Simulation summary

Formula	Space group	Case	Theory	Remark	Result	measured
Fe2WCSn	P4/mmm	-1% biaxial strain in the (001) plane	PBEsol	doubtful	magnetocrystalline anisotropy (positive for an easy axis) 0.236 meV/atom; magnetocrystalline anisotropy per volume (positive for an easy axis) 3.034 MJ/m³	-
ZrMnPt₂	P4/mmm, No. 123	-	PBEsol	doubtful	magnetocrystalline anisotropy (positive for an easy axis) 0.332 meV/atom; magnetocrystalline anisotropy per volume (positive for an easy axis) 3.442 MJ/m³	-
FeSn	P6/mmm, No. 191	in the FeGe lattice	PBEsol	doubtful	magnetocrystalline anisotropy (positive for an easy axis) 0.069 meV/atom	-
Co₂PtNi₃	P3m1, No. 156	(0001) biaxial strain, ε = -3.6%	PBEsol	doubtful	magnetocrystalline anisotropy (positive for an easy axis) 0.249 meV/atom; magnetocrystalline anisotropy per volume (positive for an easy axis) 3.656 MJ/m³	-
CuFeBi	P4/nmm, No. 129	uniaxial ε_[001] = +1.6%, ε⊥ = 0	LDA	doubtful	magnetocrystalline anisotropy (positive for an easy axis) -0.306 meV/atom; magnetocrystalline anisotropy per volume (positive for an easy axis) -2.990 MJ/m³	-
Fe₃AlSn₂	P6/mmm, No. 191	-	PBEsol	doubtful	magnetocrystalline anisotropy (positive for an easy axis) 0.118 meV/atom; magnetocrystalline anisotropy per volume (positive for an easy axis) 1.161 MJ/m³	-
Co₂Pt	P3̄m1, No. 164	+2% biaxial strain in (0001), no Poisson relaxation	PBEsol	doubtful	magnetocrystalline anisotropy (positive for an easy axis) 0.006 meV/atom; magnetocrystalline anisotropy per volume (positive for an easy axis) 0.075 MJ/m³	-
CoPt2Cu	P4/mmm	-	PBEsol	doubtful	magnetocrystalline anisotropy (positive for an easy axis) 0.062 meV/atom; magnetocrystalline anisotropy per volume (positive for an easy axis) 0.753 MJ/m³	-
MnPb2	I4/mcm	-	LDA	not the ground state; doubtful: the result may have an error that comes from the set-up or the analysis	magnetocrystalline anisotropy (positive for an easy axis) 0.328 meV/atom; magnetocrystalline anisotropy per volume (positive for an easy axis) 2.509 MJ/m³	-
MnAu₂In	Pmmm, No. 47	-	LDA	doubtful	magnetocrystalline anisotropy (positive for an easy axis) -0.006 meV/atom	-
Fe₂PtPd	Pmmm, No. 47	-	LDA	doubtful	magnetocrystalline anisotropy (positive for an easy axis) -0.024 meV/atom; magnetocrystalline anisotropy per volume (positive for an easy axis) -0.284 MJ/m³	-
TaMnCu₆	P4/mmm, No. 123	-	PBEsol	doubtful	magnetocrystalline anisotropy (positive for an easy axis) 0.010 meV/atom; magnetocrystalline anisotropy per volume (positive for an easy axis) 0.133 MJ/m³	-
ordered FeIn₀.₂Al₀.₈	P4/mmm, No. 123	-	PBEsol	doubtful	magnetocrystalline anisotropy (positive for an easy axis) -0.052 meV/atom; magnetocrystalline anisotropy per volume (positive for an easy axis) -0.666 MJ/m³	-
Co4Pt5Cu	P4/mmm	-	PBEsol	doubtful	magnetocrystalline anisotropy (positive for an easy axis) 0.450 meV/atom; magnetocrystalline anisotropy per volume (positive for an easy axis) 5.547 MJ/m³	-
CdI2-type VTe₂	-	uniaxial ε_[0001] = +1%, ε⊥ = 0	LDA	doubtful	magnetocrystalline anisotropy (positive for an easy axis) -0.127 meV/atom	-
Fe₂PtB₂	P4/mbm, No. 127	-	PBEsol	doubtful	magnetocrystalline anisotropy (positive for an easy axis) -0.106 meV/atom; magnetocrystalline anisotropy per volume (positive for an easy axis) -1.774 MJ/m³	-
D03 Fe₃Al	-	-	LDA	doubtful	magnetocrystalline anisotropy (positive for an easy axis) 0.000 meV/atom; magnetocrystalline anisotropy per volume (positive for an easy axis) 0.000 MJ/m³; orbital moment of the most magnetic element 0.017 μB	magnetic anisotropy constant -0.008 MJ/m³ (298 K, annealed, fully ordered, 13.9 wt% Al)
CrPt₆Pb	P4/mmm, No. 123	-	PBEsol	doubtful	magnetocrystalline anisotropy (positive for an easy axis) 0.534 meV/atom; magnetocrystalline anisotropy per volume (positive for an easy axis) 5.463 MJ/m³	-
W₂FeB₂	P4/mbm, No. 127	+1.5% [001] uniaxial strain	PBEsol	doubtful	magnetocrystalline anisotropy (positive for an easy axis) 0.114 meV/atom; magnetocrystalline anisotropy per volume (positive for an easy axis) 1.761 MJ/m³	-
MnTaMoIr	P42/mmc	-	PBEsol	doubtful	magnetocrystalline anisotropy (positive for an easy axis) 0.016 meV/atom; magnetocrystalline anisotropy per volume (positive for an easy axis) 0.172 MJ/m³	-
MnPd5	Cmmm	-	PBEsol	doubtful	magnetocrystalline anisotropy (positive for an easy axis) 0.074 meV/atom; magnetocrystalline anisotropy per volume (positive for an easy axis) 0.824 MJ/m³	-
L12 FePt₃	-	(001) biaxial strain, ε = +0.8%	LDA	not the ground state; doubtful	magnetocrystalline anisotropy (positive for an easy axis) -0.132 meV/atom; magnetocrystalline anisotropy per volume (positive for an easy axis) -1.499 MJ/m³	FePt3 (chemically disordered, Fm-3m): magnetic anisotropy constant 0.006 MJ/m³ (film, uniaxial Ku, disordered by ion irradiation)
FeTe₅	Cmmm, No. 65	-	LDA	doubtful	magnetocrystalline anisotropy (positive for an easy axis) 0.303 meV/atom; magnetocrystalline anisotropy per volume (positive for an easy axis) 1.762 MJ/m³	-
FePt₆Zn	P4/mmm, No. 123	-	WC	doubtful	magnetocrystalline anisotropy (positive for an easy axis) 0.028 meV/atom; magnetocrystalline anisotropy per volume (positive for an easy axis) 0.308 MJ/m³	-